Q: What does PBEsol give for cobalt nickel vanadium sulfide (Co4NiVS8) (R3m) (+3% biaxial strain in the (0001) plane, other dimensions held)?
A: The net spin moment is 0.1 μB/atom.

Q: What does HSE06+D3 give for chromium iodide (CrI2) (Cmc21)?
A: The net spin moment is 1.3 μB/atom.

Q: What does PBEsol give for HfTiCl6 (Fm-3m)?
A: The net spin moment is 0.2 μB/atom.

Q: What does LDA give for Ta2Cr3Fe (R-3m)?
A: The net spin moment is 0.3 μB/atom.

Q: What does PBEsol give for titanium aluminum oxide (TiAlO3) (Pnma) (+3% uniaxial strain along [010], other dimensions held)?
A: The net spin moment is 0.2 μB/atom.

Task: estimate the r2SCAN+rVV10 result for C6H6Cl6FeO9Ru2 (P-1).
Answer: net spin moment 0.1 μB/atom

Task: estimate the LDA result for intermetallic TiTaFeCo (F-43m) (-1% biaxial strain in the (001) plane).
Answer: net spin moment 0.3 μB/atom

Task: estimate the r2SCAN result for VFeNi4 (Cmmm) (remark: doubtful).
Answer: net spin moment 0.0 μB/atom

Q: What does r2SCAN-L give for intermetallic Co7Al2 (P-3m1) (spins ferromagnetic)?
A: The net spin moment is 1.1 μB/atom.

Q: What does PBEsol+SOC give for MnSb4 (Fmmm)?
A: The net spin moment is 0.0 μB/atom.

Task: estimate the HISS result for intermetallic FeCo2Al3 (P4/mmm).
Answer: net spin moment 0.1 μB/atom

Task: estimate the HSE06 result for MnGe4Te5 (I4) (remark: not the ground state).
Answer: net spin moment 0.5 μB/atom

Task: estimate the rev-vdW-DF2 result for Hf2VS2Se4 (Cm) (+1% biaxial strain in the (001) plane).
Answer: net spin moment 0.1 μB/atom

Q: What does PBEsol give for intermetallic Nb6CoPt (Pm-3)?
A: The net spin moment is 0.1 μB/atom.

Task: estimate the optPBE-vdW result for copper aluminum fluoride (CuAlF6) (R-3).
Answer: net spin moment 0.2 μB/atom

Task: estimate the PBEsol result for NiAg (Pmma) (spins ferromagnetic).
Answer: net spin moment 0.1 μB/atom